First-principles data

When Pd₈NbTi₃ (C2/m) is calculated with DFT (PBEsol) (remark: without LO-TO splitting), the top optical phonon is 277 cm⁻¹.

We ran SevenNet-0 (machine-learned potential) on Ba4Cd4SiGe3 (I4mm) (remark: without LO-TO splitting) and found that its top optical phonon is 161 cm⁻¹.